| formula | case | functional | remark | result |
|---|---|---|---|---|
| Al2O3 film on (0001)-oriented 4H-SiC | Al atom (bonded to 1 O at 1.82 Å, 1 C at 2.04 Å and 2 Al at 2.49 to 2.52 Å; 1.2 Å from the defect's centre; 1.2 Å into the amorphous Al2O3 from the interface at the C face (000-1) of 4H-SiC) at an O vacancy (charge -2; 1.8 Å into the amorphous Al2O3 from the interface at the C face (000-1) of 4H-SiC) in a stack | r2SCAN ΔSCF on HSE06 geometries | atoms' shifts narrowly missed their lab check; one small model of the interface; the frozen core made Al's shifts 12% off in test molecules | core-level Al 2p binding-energy shift (relative to the mean line inside the amorphous Al2O3 without the defect) -4.17 eV |
| the reaction Si2Cl6* → SiCl2SiCl3* + Cl* on Si-terminated NiSi2(111) precovered with 5.2 CH2CHCH2 per nm² | 1.15 nm² cell | rev-vdW-DF2 | this method missed its lab check on clean surfaces' barriers; the layer has a lower arrangement that the search missed; the surface itself rearranges; the search may have missed a lower arrangement of the layer; the barrier may be too low, as DFT didn't follow the whole path | energy of the transition state relative to the gas-phase reactant 1.47 eV |